Computed values

crystal & space group & case & method & result \\
\hline
rhombohedral Sc$_{16}$AlGe$_{15}$O$_{56}$ & R$\bar{3}$m & - & r²SCAN & density 5.12 g/cm³; energy above competing phases 16 meV/atom; cohesive energy 6.03 eV/atom; states at Fermi level 0.22 per eV per atom \\
monoclinic Hf$_2$CoSi$_2$ & C2/m & (11$\bar{2}$) surface & r²SCAN & surface energy 2.29 J/m2 \\
suredaite (PbSnS$_3$) & - & - & an optimally tuned hybrid (PBE-based, with a spin-orbit correction) & theoretical excess of the least direct gap over the band gap, by the optimally tuned hybrid 0.04 eV \\
monoclinic BIT (Bi$_4$Ti$_3$O$_{12}$) & Cc & - & the study of doping limits (r²SCAN, against HSE06's band edges) & n-type doping limit below the conduction-band bottom 1.08 eV; p-type doping limit above the valence-band top 1.06 eV \\
scheelite-type praseodymium orthoarsenate & - & - & the free ion's multiplets & free f ion's effective moment at 300 K 3.6 μB \\
tetragonal VMo$_2$O$_6$ & P4$_2$/mnm & - & r²SCAN+rVV10 & theoretical band gap 0.00 eV \\
orthorhombic Sc$_3$P$_2$S & Immm & - & GGA-PBEsol & density 3.57 g/cm³; energy above competing phases -8 meV/atom; states at Fermi level 0.26 per eV per atom \\
orthorhombic Sc$_{32}$CSe$_8$S$_{24}$ & Fmm2 & spin-restricted & r²SCAN & density 3.96 g/cm³; cohesive energy 5.46 eV/atom; states at Fermi level 0.408 per eV per atom \\